According to r2SCAN, a neutral Si-on-Ga antisite in Y3NiGa3Si2 (space group P31m) (27-atom cell) has a mean density of states in a window of roughly ±0.4 eV centred on EF of 0.417 states/eV per atom.
At the MACE-MPA-0 (machine-learned potential) level, Sn2SeSO10 (space group C2) shows an average volume per atom of 15 Å^3/atom.
At the r2SCAN level, the (010) surface of Ba₂SrReO₆ (barium strontium rhenium oxide) (space group No. 12) (6.0 Å film) (remark: doubtful: the average over energy may be far from the value at the Fermi level itself, and can even change the other way) shows a mean density of states in a window of roughly ±0.2 eV centred on EF of 0.563 states/eV per atom.
According to r2SCAN, a neutral calcium monovacancy (V_Ca) in intermetallic CaYPd₆ (space group No. 123) (32-atom cell) has a mean density of states in a window of roughly ±0.4 eV centred on EF of 0.713 states/eV per atom.
At the r2SCAN+SOC level, intermetallic Ti₄TaAl₅ (space group No. 10) shows a mean density of states in a window of roughly ±0.4 eV centred on EF of 0.715 states/eV per atom.
At the rev-vdW-DF2 level, an isolated sheet of ordered GaTe₀.₅S₀.₅ (space group No. 164) (2 layers) shows a conduction band minimum below the vacuum level of 4.9 eV.
At the PBEsol level, an aluminum-for-tin substitution (Al_Sn) (site 2 of 2) in ordered Sn₀.₂₅Si₀.₂₅Ge₀.₅ (space group No. 26) (1 in 8) (remark: doubtful) shows an energy of substitution of -0.1 eV.
At the TPSSh level, Al2 As1 B2 Ga2 P5 (space group No. 5) (remark: doubtful: it includes the strain energy of another functional's geometry) shows a GaAlBP₃–GaAlBAs₃ mixing energy (Imm2 endmembers as reference) of 12.07 meV atom⁻¹.
At the r2SCAN level, the (001) surface of CaPd₄Ge₂ (calcium palladium germanide) (space group No. 136) (9.6 Å film) shows an average nearest-neighbor distance of 2.563 Å, a geometric slab thickness excluding atomic radii of 7.774 Å and a shortest nearest-neighbor distance of 2.446 Å.
At the r2SCAN+rVV10 level, an isolated sheet of ZrSnSe₄ (zirconium tin selenide) (space group No. 44) (2 layers) shows a cleavage energy of 0.3 J/m2.
According to PBEsol, WCrB (tungsten chromium boride) (space group No. 71) has an E_form of -0.4 eV atom⁻¹.
According to PBEsol, the (11-20) surface of lithium borocarbide (space group No. 194) (4.1 Å film) has an ionization potential of 4.1 eV.
According to HSE06, the (11-20) surface of intermetallic BaPdNiGa (space group No. 160) (6.4 Å film) (remark: doubtful: it includes the strain energy of another functional's geometry) has a surface energy per unit area of 0.9 J/m2.
According to PBEsol, intermetallic Ni₅AuCo₂ (space group No. 139) has a net magnetization of 0.8 μB per atom.
At the DD-RSH-CAM level, a lead-for-aluminum substitution (Pb_Al) (site 2 of 2) in KAlS₂ (potassium aluminum sulfide) (space group No. 5) (1 in 8) shows a calculated largest gap near EF of 2.743 eV, a calculated E_gap (HOMO-LUMO) of 2.685 eV, a total magnetization of the cell of 1 μ_B and a maximum site-projected spin moment of 0.244 μ_B.
At the HSE06 level, Ge1 In1 N4 Y1 Zn1 (space group No. 5) shows a calculated E_gap of 2.4 eV.
According to HSE06, Ca1 Cu1 Ge2 Si1 Sr1 (space group No. 69) has a mean density of states in a window of roughly ±0.4 eV centred on EF of 0.155 states/eV per atom.
At the TPSS level, a neutral native aluminum interstitial (Alᵢ) in intermetallic Ti₂Al₅ (space group No. 139) (35-atom cell) shows a mean density of states in a window of roughly ±0.4 eV centred on EF of 0.647 states/eV per atom.
At the SG4 level, Au2Cu3 (space group Immm) shows a mean density of states in a window of roughly ±0.2 eV centred on EF of 0.282 states/eV per atom.
According to r2SCAN, a neutral gallium monovacancy (V_Ga) (site 1 of 4) in ordered Ga₀.₇Al₀.₃ (space group No. 2) (30-atom cell) has a mean density of states in a window of roughly ±0.4 eV centred on EF of 0.376 states/eV per atom.
According to LDA, a molybdenum-for-antimony substitution (Mo_Sb) in permingeatite (Cu₃SbSe₄) (1 in 4) (remark: doubtful: it includes the strain energy of another functional's geometry) has an energy of substitution of 0.3 eV.
At the PBEsol level, a neutral silicon monovacancy (V_Si) in zinc metasilicate (space group No. 62) (40-atom cell) shows a total magnetization of the cell of 1.945 μ_B and a maximum site-projected spin moment of 0.124 μ_B.
According to WC, Mo substituting for Ni in 2H-BaNiO3 (space group P63/mmc) (25% Mo) has a calculated largest gap near EF of 0.998 eV and a calculated E_gap (HOMO-LUMO) of 0.998 eV.
According to LDA, W2Cr (space group Cmcm) has a calculated E_gap of 0.0 eV.
At the r2SCAN level, the neutral carbon interstitial (Cᵢ) in MnFeHfSi₂ (manganese iron hafnium silicide) (space group No. 119) (25-atom cell) shows a mean density of states in a window of roughly ±0.4 eV centred on EF of 0.467 states/eV per atom, a spin polarisation of the electronic states near the Fermi level of 3.91 %, a total magnetization of the cell of 23.3 μ_B and a maximum site-projected spin moment of 2.813 μ_B.
According to r2SCAN, a neutral hafnium monovacancy (v_Hf) (site 3 of 3) in Hf₃Zr₂VN₆ (hafnium zirconium vanadium nitride) (space group No. 99) (48-atom cell) (remark: not the ground state; doubtful) has a mean density of states in a window of roughly ±0.4 eV centred on EF of 0.311 states/eV per atom, a spin polarisation of the electronic states near the Fermi level of 26.60 %, a total magnetization of the cell of 8.759 μ_B and a maximum site-projected spin moment of 1.902 μ_B.
At the HISS level, the (010) surface of HfCo6Ga5 (space group Cmmm) (12.2 Å film) shows a maximum site-projected spin moment of 1.867 μ_B.
According to PBEsol, a (110) thin film of KNa₂Sb (potassium sodium antimonide) (about 8 Å thick) has a unit cell dimension a of 5.434 Å, a b-axis length of 7.686 Å, an average nearest-neighbor distance of 3.205 Å and a vertical distance between the top and bottom atoms of 5.762 Å.
At the r2SCAN level, a neutral molybdenum monovacancy (v_Mo) in V₂MoSi (vanadium molybdenum silicide) (space group No. 40) (32-atom cell, from the pure elements) shows an energy of formation of 3.1 eV.
According to rSCAN, ordered AlP₀.₅As₀.₅ (space group No. 122) has a calculated E_gap of 1.8 eV.
According to GAM, the (100) surface of BeHg₂Te₃ (beryllium mercury telluride) (space group No. 36) (6.5 Å film) has an ionization potential of 5.0 eV.
At the r2SCAN level, a neutral cadmium monovacancy (V_Cd) in ordered Mg₀.₅Cd₀.₅S (space group No. 115) (32-atom cell, from the pure elements) shows an energy of formation of 4.9 eV.